Computed values

1. cassiterite (tin(IV) oxide), pair made of substitutional N on the O site and an O monovacancy, charge +2, spin 1/2, about C2v symmetry, nucleus: N with 3 Sn at 2.07 to 2.25 Å, part of the defect and with the most spin: HSE06 hybrid DFT ¹⁴N A-tensor eigenvalue of smallest magnitude -8.30 MHz, nitrogen-14 hyperfine interaction tensor eigenvalue with the middle absolute value -9.16 MHz, ¹⁴N hyperfine A-tensor eigenvalue with the largest absolute value 118 MHz, core contribution to A_iso(¹⁴N) -44.6 MHz
2. TiN (100) (bare starting surface, added fluorine coverage 1.4 nm⁻²), recoil ejection of F from the surface, momentum imparted along the outward normal to the topmost atom, F, held to the surface by 1 F-Ti bond, 0.71 nm² surface cell at 0 K: PBEsol on r2SCAN geometries (remark: not checked against measurements) ΔE for removal of neutral F to infinity (all atoms frozen) 6.26 eV
3. alpha-aluminium oxide (R-3c), pair made of substitutional Cl on the O site and an O monovacancy, charge 0, spin 1/2, about C1 symmetry, nucleus: O with 4 Al at 1.82 to 2.04 Å, 3.31 Å from the atom with the most spin: PBEsol on HSE06 geometries a_iso(¹⁷O) -48.5 MHz, b(¹⁷O) in A∥ = a + 2b -4.89 MHz, quadrupolar coupling constant χ of oxygen-17 2.61 MHz, ∫(ρ↑ − ρ↓) dV over the atom's Voronoi cell 0.043 electrons
4. beta-trisilicon tetranitride, substitutional Os on the Si site, net magnetization 1 μB (q = -3), 2 μB (q = -4): r2SCAN meta-GGA (remark: one charge is never the lowest (negative U); the spin is unsure; an unsure charge correction) offset ΔQ of the potential energy curve minima for charge states -3 and -4 1.91 amu^½ Å, maximum displacement of any atom between the q = -3 and q = -4 geometries 0.25 angstrom
5. gas-phase ion-pair process e⁻ + TiF(OH) → TiF⁺ + OH⁻ + e⁻: PBE0-D3(BJ)//ωB97X-D3(BJ) (remark: not checked against measurements) thermochemical threshold at 0 K 10.50 eV
6. Sc3Ni4Si4 (Immm), r2SCAN structure, axes a < b < c: HSE06 hybrid DFT average Fermi velocity 4.68 ×10⁵ m/s
7. Σ3 asymmetric [1-10] tilt GB with boundary planes (11-1) and (-1-15) in CsCl-type RuAl: RPBE (remark: not checked against measurements) specific grain boundary energy 0.916 J/m2
8. attack by H2O2, with retention of its O–O bond, that ruptures the Ge–O bond of a Ge(OH)2F-OGe(OH)3 cluster representing GeO2 in aqueous medium, 3 extra explicit H2O, [etchant] = 1 M, associative pathway: ωB97M-V/SMD//B3LYP-D4 (remark: this method missed its lab check) electronic energy of the product complex relative to the isolated reactants -44.5 kJ/mol
9. amorphous InGaZnO4 of low density (5.53 g/cm³), O atom (neighbours Zn at 1.90 Å (which has 4 O), In at 2.09 Å (5 O), In at 2.10 Å (6 O); 2.92 Å from the defect) at an O vacancy (charge +1; the missing O was bonded to 2 In and 1 Zn; nearest metals In at 2.1 Å, In at 2.1 Å, Zn at 2.7 Å, Zn at 3.6 Å and Zn at 3.7 Å): LAK on r2SCAN geometries (remark: a learned potential made the glass; it may ionize in a larger cell; this form is never the stable one in HSE06) local s spin magnetization inside the PAW sphere 0.007 electrons, atomic p spin population (PAW sphere) 0.037 electrons
10. one Cu atom on a suspended 1H-MoS2 monolayer having a single upper-face S vacancy, with 4% biaxial tensile strain, at the saddle point for penetration through the sheet: r2SCAN+rVV10 (remark: the top is a crossing of two electronic states) out-of-plane position relative to the sheet centre plane -1.03 angstrom, atoms-in-molecules (AIM) charge on Cu 0.34 e, μ_Cu (Hirshfeld) 0.03 μ_B, net spin moment 1 μ_B, minimum Cu–S distance 2.07 angstrom, minimum Cu–Mo distance 2.54 angstrom
11. substitutional N at a site 3.8 Å below the Ir(100) surface, N displaced from the lattice site after relaxation: rev-vdW-DF2 (remark: this method missed its lab check on pure metals; the real surface reconstructs, unlike this one) ΔE for host + NH3(g) → host with N in place of one Ir + 3/2 H2(g) + Ir(s) 4.72 eV
12. M-phase (P21/c) Hf0.5Zr0.5O2 (111) film with 5 layers of metal ions and vacuum on both sides, alternating Hf and Zr planes, 1×2 supercell, clean surfaces: r2SCAN+rVV10 (remark: not checked against measurements; the k-mesh can miss a band edge) mean ionization potential (IP) of the top and bottom surfaces 7.12 eV, χ (mean of both faces) 2.87 eV, computed bandgap energy (counting any surface states) 4.26 eV
13. amorphous HfSiO4, one H2O molecule, at one cell's bottleneck, in a ring of 2 Hf, 5 Si and 7 O atoms, centred 1.46 Å from the nearest atom of the undisturbed glass, closest contact H to O 1.60 Å: PBE0-D3(BJ) on r2SCAN+rVV10 geometries (remark: not checked against measurements; a learned potential made the glass; for the intact gas, which may also react with the glass; a lower path may be missing) gas permeation barrier, taken as the maximum insertion energy along the easiest path through the glass with respect to the free gas 0.71 eV, diffusion activation energy E_D (maximum along the most favourable pathway through the glass, measured from the most stable site) 1.97 eV
14. gaseous AlCl(OiPr)⁺, singlet, rearranged, cation of: chloro(isopropoxo)aluminium: ωB97X-D3(BJ) Hirshfeld partial charge on aluminum 0.83 e, Hirshfeld partial charge on chlorine -0.04 e
15. rutile TiO2 with 1 Hf for Ti in 8 formula units, (001) film at 0% biaxial strain, space group C2/m, the ideal rutile cell's axes a ≤ b: r2SCAN+rVV10 (remark: not checked against measurements) a-axis length 4.621 angstrom, length of lattice vector b 4.621 angstrom, unit-cell edge length c 2.987 angstrom, volume per f.u. 31.88 Å3, maximum absolute deviation of the lattice angles α, β, γ from 90° 0.5 degrees
16. (0001) surface of titanium carrying 0.8 Cl per nm² on the terrace, etch step *Ti + *Cl → TiCl(g) (the Ti is an adatom, and takes Cl from the terrace), A = 1.19 nm² per surface cell: rev-vdW-DF2//r2SCAN+rVV10 (remark: not checked against measurements; its electronic state is in doubt; r2SCAN+rVV10's magnetism here may be an artefact; the open-shell product is less sure) reaction energy including product desorption 4.94 eV, E_des of the gaseous product 4.86 eV
17. Cu at the Σ11(332)[1-10] STGB in bcc Mo, substitutional (Mo replaced), solute loading 4.3 atoms per nm²: r2SCAN + Landauer transport (remark: this method missed its lab check on pure metals' clean boundaries; may not be converged) solute contribution to the specific grain boundary resistance -0.048 fΩ m², Sharvin-corrected specific resistance 0.866 fΩ m², R̄ 51.1 %, Landauer conductance divided by cross-sectional area 0.5895 ×10¹⁵ S/m²
18. polar orthorhombic (Pca21) ZrO2 with Sr on 6.25% of the cation sites and compensating vacancies on 3.12% of the O sites, with the dopants filling adjacent cation planes in turn, normal to the polar phase's b axis, zero external stress, Zr30Sr2O62 periodic cell, one domain, index 1 for the long axis and 3 for the polar axis, pointing along P relative to fluorite: DFT-LDA (remark: not checked against measurements) piezoelectric tensor element e33 -1.23 C/m2, piezoelectric tensor element e31 -0.87 C/m2, piezoelectric tensor element e32 -1.38 C/m2, piezoelectric tensor element e15 -0.20 C/m2, piezoelectric tensor element e24 0.66 C/m2
19. diamond cubic elemental silicon (Fd-3m), In–vacancy pair, minimum-energy configuration at every charge state: HSE06 hybrid DFT (remark: the spin is unsure) lowest principal elastic dipole moment at charge -1 and E_F = E_v (positive sign: defect expands the lattice) -18.9 eV, P_2 (principal elastic dipole components ordered P_1 ≤ P_2 ≤ P_3, positive = expansive), q = -1, E_F = E_VBM -1.5 eV, largest elastic dipole eigenvalue at charge -1, Fermi energy at the valence-band maximum (positive if the lattice expands) -1.5 eV
20. tantalum solute at the Σ11[1-10](113) symmetrical tilt grain boundary in face-centered cubic rhodium, on the most open Rh site of the GB, 1 solute/0.84 nm²: r2SCAN meta-GGA (remark: this method missed its lab check) energy of the segregated solute minus that of the solute on a substitutional site in bulk Rh 0.00 eV
21. anatase TiO2 with 3 Ti replaced by Ga plus 1 Ga interstitial per 16 f.u., lowest-energy configuration found, zero stress, space group P1: HSE06 on r2SCAN+rVV10 geometries (remark: not checked against measurements) computed bandgap energy 3.49 eV
22. free pair of neutral boron and platinum atoms, B → Pt (at rest), vs. E_lab, classical scattering on the repulsive part of V(r), lowest state found: scalar-relativistic r2SCAN (remark: not checked against measurements) nuclear stopping cross section at 106 eV 26.4 eV Å², nuclear stopping cross section at 317 eV 48.1 eV Å², nuclear stopping cross section at 1055 eV 77.9 eV Å², nuclear stopping cross section at 3166 eV 107 eV Å²
23. Ta2Si (ditantalum silicide) (I4/mcm), O interstitial defect: PBEsol + defect scattering theory (remark: not checked against measurements; spin-orbit coupling would change it) Δρ_0,avg/c in the dilute limit 30.1 μΩ cm per at.%
24. unsupported (100) nanosheet of 6 cation layers taken from cubic rock-salt ZnO (Fm-3m), unpassivated: HSE06 on r2SCAN+rVV10 geometries (remark: not checked against measurements) E_surf (mean of both faces) 0.65 J/m2, total energy with respect to the bulk wurtzite structure (space group P63mc) 388.4 meV per cation, energy of the crystal that it was cut from relative to the bulk wurtzite (P63mc) phase 265.5 meV per cation, absolute vacuum-level difference between the two surfaces 0.01 eV
25. amorphous SiO2 with 4.1 OH/nm², MoOF4 adsorbed on a full inhibitor layer of acetic acid (bound by AcOH + OH* → C2H3O2* + H2O; 3.4 per nm²), at a gas pressure of 10 Pa, in a 1.45 nm² simulation cell: transition-state theory on HSE06-D3(BJ)//r2SCAN+rVV10 (remark: not checked against measurements; one patch of a glass that a learned potential made; the slab has a lower form; with estimated vibrations) base-10 logarithm of the equilibrium fractional coverage of the intact adsorbate at 400 °C, without reactions -6.3
26. pristine Ru(0001), reaction CCTBA → C12H9Co2O6* + H* (by C-H scission; CCTBA = dicobalt hexacarbonyl tert-butylacetylene), at a gas pressure of 10 Pa, in a 1.01 nm² simulation cell: transition-state theory on rev-vdW-DF2//r2SCAN+rVV10 (remark: this method missed its lab check on sticking probabilities; the adsorbed molecule has a nearly broken bond) activation energy of the reaction from the adsorbed state, from the local Arrhenius slope at 250 °C 0.16 eV, log10[k(250 °C)/s⁻¹] for the adsorbed precursor state reacting 12.1
27. amorphous Ga2O3, O atom (bonded to 3 Ga; to 4 Ga without the defect; 2.40 Å from the defect) at interstitial H (charge -1; as H on metal; nearest metals Ga at 1.6 Å, Ga at 2.2 Å, Ga at 2.5 Å, Ga at 2.6 Å and Ga at 3.2 Å): r2SCAN meta-GGA (remark: such values missed their lab check; a learned potential made the glass; usually not the lowest form at this charge; includes a lasting rearrangement of the glass) ¹⁷O quadrupolar coupling constant C_Q 4.72 MHz, η_Q 0.62
28. reaction cyclo[CH2CH2CH2CH2CH2CH2]* → cyclo[CH2CH2CH2CH2CH2CH]* + H* on Si-terminated Mo3Si(110): r2SCAN+rVV10//rev-vdW-DF2 (remark: the same calculation in rev-vdW-DF2 missed its lab check; the barrier may be too low, as DFT didn't follow the whole path) activation energy from the adsorbed reactant 1.36 eV, energy of the activated complex relative to the reactant in the gas phase 0.80 eV
29. tetragonal P42/nmc phase of HfO2 with 6.25% Ce on cation sites, the dopants filling neighbouring cation planes one after another, planes normal to the polar phase's c axis, fully relaxed Hf30Ce2O64 supercell: r2SCAN+rVV10 mean Ce charge state from Bader partitioning, positive for electron loss 2.42 e, mean Hf charge state from Bader partitioning, positive for electron loss 2.74 e, mean O charge state from Bader partitioning, positive for electron loss -1.36 e
30. interstitial C near SiO2 on the (0001) and (000-1) faces of 4H-SiC, 0.9 Å into amorphous SiO2 from interface 2 (C face, (000-1), of 4H-SiC), bonded to 2 O + 1 Si at charge +1 and to 2 O + 2 Si at charge -2: HISS (remark: one site in one model; one charge is only metastable; includes a wider rearrangement of the stack; the defect moves or rebonds away from this site; its depth differs with its charge; the same calculation in HSE06 missed its lab check) thermodynamic transition level ε(0/-1) relative to the 4H-SiC valence band maximum 3.77 eV
31. a-InGaZnO (In:Ga:Zn = 3:1:2), In atom (bonded to 5 O; 3.54 Å from the defect) at an O vacancy (charge 0; the missing O was bonded to 1 In, 1 Ga and 2 Zn; nearest metals Ga at 1.8 Å, Zn at 1.9 Å, Zn at 2.4 Å, In at 2.5 Å and In at 3.4 Å): r2SCAN meta-GGA (remark: such values missed their lab check, which had only other elements; a learned potential made the glass) ¹¹⁵In nuclear quadrupole coupling constant (C_Q) 206 MHz, η_Q 0.12
32. SiClCH3 on Ni-terminated δ-Ni2Si(100), axes b < a < c: RPBE//rev-vdW-DF2 (remark: the same calculation in rev-vdW-DF2 missed its lab check; some starts fell apart, so it may be short-lived) formation energy referenced to gas-phase CH4, SiH4, HCl and H2 -0.95 eV